Neutral antisite Ag on the Au sublattice in AlAg7Au3 (space group P3) (33-atom cell) was studied in GGA-PBEsol, where its N(E) within ~0.4 eV of E_F equals 0.286 states/eV per atom.
Within DFT-LDA, a neutral vacancy on the Pd sublattice (site 1 of 4) in Tl9Pd13 (space group P-3m1) (44-atom cell) is found to have a N(E) within ~0.4 eV of E_F of 0.383 states/eV per atom.
Neutral antisite Ta on the Pt sublattice (site 1 of 2) in Pt2Co4MoTa (space group Amm2) (32-atom cell) was studied in GGA-PBEsol, where its N(E) within ~0.4 eV of E_F equals 0.878 states/eV per atom, its near-E_F spin polarization equals -0.73 %, its total spin magnetic moment of the cell equals 1.639 μB and its maximum site-projected spin moment equals 0.526 μB.
Within r²SCAN, a neutral native Si interstitial in In3NiY3Si2 (space group P31m) (27-atom cell) is found to have a N(E) within ~0.4 eV of E_F of 0.440 states/eV per atom.
A Cu dopant on a Cr site in C15 Cr2Nb (1 in 16) was studied in DFT-LDA (remark: doubtful: the average over energy may be far from the value at the Fermi level itself, and can even change the other way), where its N(E) within ~0.4 eV of E_F equals 1.085 states/eV per atom.
Within HSE06+D3(BJ), a Rh dopant on a Zr site in 1T-ZrTe2 (1 in 9) is found to have a N(E) within ~0.4 eV of E_F of 0.163 states/eV per atom.
Within HSE, Sc6Mg2O (space group Fm-3m) is found to have a N(E) within ~0.4 eV of E_F of 0.696 states/eV per atom.
Within r²SCAN, a neutral native C interstitial in TiHfC2 (space group P4/nmm) (32-atom cell) is found to have a N(E) within ~0.4 eV of E_F of 0.174 states/eV per atom.
Within TM, an Ir dopant on a Pt site in In3Pt2 (space group P-3m1) (1 in 12) is found to have a N(E) within ~0.4 eV of E_F of 0.255 states/eV per atom.
Within GGA-PBEsol, a Mn dopant on a Ru site (next to 4 Al, 6 Ru and 4 Ta) in Al4Ru5Ta (space group P4/mmm) (1 in 20) is found to have a N(E) within ~0.4 eV of E_F of 0.607 states/eV per atom.
A Ca dopant on a Fe site (next to 4 Fe and 4 Ga) in D03 GaFe3 (1 in 24) was studied in r²SCAN, where its N(E) within ~0.4 eV of E_F equals 0.674 states/eV per atom, its near-E_F spin polarization equals -51.57 % and its maximum site-projected spin moment equals 2.806 μB.
Within HSE, PdNi2Sn4 (space group R-3m) is found to have a N(E) within ~0.4 eV of E_F of 0.292 states/eV per atom.
InRhRuHf (space group F-43m) was studied in GGA-PBEsol, where its N(E) within ~0.4 eV of E_F equals 0.191 states/eV per atom.
Within GGA-PBEsol, a La dopant on a Ca site (8-fold site) in Zn3RhCa3 (space group P-1) (1 in 12) is found to have a N(E) within ~0.4 eV of E_F of 0.616 states/eV per atom.
Within HSE12s, a neutral H interstitial defect in Rh2RuTa (space group P4/mmm) (32-atom cell) is found to have a N(E) within ~0.4 eV of E_F of 0.429 states/eV per atom.
An Al dopant on a Ge site in Rh3Ge2 (space group P-3m1) (1 in 12) was studied in optB86b-vdW (remark: doubtful), where its N(E) within ~0.4 eV of E_F equals 0.338 states/eV per atom.